Calculated properties

r2SCAN with HSE06 band edges gives a substitutional S impurity at the N site (S(N)) in beta-Si3N4 (P6_3/m) (Wyckoff 2c, CN = 3 (Si), d_avg = 1.73 Å) (remark: the host's gap may be too narrow; this method missed its lab check) a (+/−) level relative to the valence band maximum of 3.96 eV and a (+/−) level's depth below the conduction band minimum of 1.81 eV.
HSE06 predicts that interstitial Zn in WO3 (P21/c) (remark: a lower state may be missing; a less sure level; the host's gap is unsure; this method missed its lab check) has a (2+/+) level relative to the valence band maximum of 2.98 eV and a (2+/+) level's depth below the conduction band minimum of 0.12 eV.
DD-RSH-CAM + a hydrogenic model with r2SCAN's band mass gives an interstitial Ti atom (Ti(i)) in hexagonal InN (remark: an unsure finite-size correction; a lower state may be missing; less sure for a partly filled d or f shell; this method missed its lab check) a (+/0) level relative to the valence band maximum of 0.68 eV and a (+/0) level's depth below the conduction band minimum of 0.00 eV.
dielectric-dependent range-separated hybrid r2SCAN gives an adatom of B on free-standing monolayer 2H-WS2 (remark: such values missed their lab check) a (2+/+) level relative to the valence band maximum of -0.07 eV, a (2+/+) level's depth below the conduction band minimum of 2.99 eV and an ε(+2/+1) vs. vacuum of -6.50 eV.
DD-RSH-CAM gives an interstitial As atom (As(i)) in α-Al2O3 (R-3c) (remark: a lower state may be missing; the guest may have taken a host atom's site; an unsure finite-size correction; the host's gap may be too wide; this method missed its lab check) a (5+/3+) level relative to the valence band maximum of 3.28 eV and a (5+/3+) level's depth below the conduction band minimum of 6.70 eV.
G0W0@r2SCAN + r2SCAN+rVV10 relaxation energies predicts that an interstitial Zn atom (Zn(i)) in 2H-MoSe2 (remark: a lower state may be missing; not converged with the cell's size; not checked against measurements) has a (2+/+) level relative to the valence band maximum of 0.38 eV and a (+/0) level relative to the valence band maximum of 0.69 eV.
HSE06 gives O_i in a-Ga-Zn-O (Ga:Zn = 5:1) (site optimized at q = 0 to a peroxide unit, with Ga neighbors 1.93 and 1.95 Å from one O and 2.02 and 2.04 Å from the other) (remark: a learned potential made the glass; not checked against measurements, and a related check on crystals missed; one site in one model; includes a lasting rearrangement of the glass) a (0/2−) level relative to the valence band maximum of 1.57 eV.
r2SCAN+rVV10 with HSE06 band edges + a hydrogenic model with r2SCAN's band mass gives an interstitial K atom (K(i)) in zinc blende InAs (F-43m) (remark: a lower state may be missing; spin-orbit coupling matters here, and is left out; this method missed its lab check) a (+/0) level relative to the valence band maximum of 0.42 eV and a (+/0) level's depth below the conduction band minimum of 0.00 eV.
r2SCAN with HSE06 band edges + a hydrogenic model with r2SCAN's band mass gives a substitutional Er impurity at the Zn site (Er(Zn)) in GaInZnO4 (R3m) (remark: the host's gap may be too narrow; this method missed its lab check; 4f levels left out) a (+/0) level relative to the valence band maximum of 3.00 eV and a (+/0) level's depth below the conduction band minimum of 0.03 eV.
HSE06 gives nitrogen incorporated in place of oxygen in an amorphous In-Ga-O network (In-to-Ga ratio of 3 to 1) (O site originally coordinated by Ga (2.01 Å) and three In (2.07, 2.08 and 2.28 Å)) (remark: a learned potential made the glass; not checked against measurements, and a related check on crystals missed; one site in one model) a (+/−) level relative to the valence band maximum of 1.61 eV.
HISS gives Fe on C's site in C (Fd-3m) (net spin 1 μB at charge +1 and 0 μB at charge 0) (remark: this method missed its lab check) a (+/0) level relative to the valence band maximum of 0.63 eV and a (+/0) level's depth below the conduction band minimum of 5.39 eV.
HSE06 gives an interstitial Ni atom (Ni(i)) in B1 MgO (remark: a lower state may be missing; less sure for a partly filled d or f shell; the host's gap may be too narrow; this method missed its lab check) a (2+/+) level relative to the valence band maximum of 1.94 eV, a (2+/+) level's depth below the conduction band minimum of 4.59 eV, a (+/0) level relative to the valence band maximum of 4.27 eV and a (+/0) level's depth below the conduction band minimum of 2.27 eV.